Calculations on InCuAl2O4 (space group P-6m2) with DFT-r2SCAN yield a volume of 10.8 Å³ per atom.

Calculations on FePdCu2 (space group #119) with DFT-PBEsol yield a volume of 12.3 Å³ per atom.

With DFT-PBEsol, we obtain for Cr4Co8Sn3Si (space group R-3m) a volume of 12.4 Å³ per atom.

With DFT-r2SCAN, we obtain for MnZnF4 (space group #30) (remark: not the ground state) a volume of 12.1 Å³ per atom.

With PET-OMAD-S (machine-learned potential), we obtain for Cu3AgPd5 (space group #119) a volume of 15.8 Å³ per atom.

Calculations on RhAgPtNiAl4 (space group Pmmm) with PET-OMat-S (machine-learned potential) yield a volume of 14.2 Å³ per atom.

Calculations on Ta3WB4 (space group P-1) with DFT-PBEsol yield a volume of 10.9 Å³ per atom.

With DFT-PBEsol, we obtain for FeCo6Ga3 (space group #11) a volume of 11.2 Å³ per atom.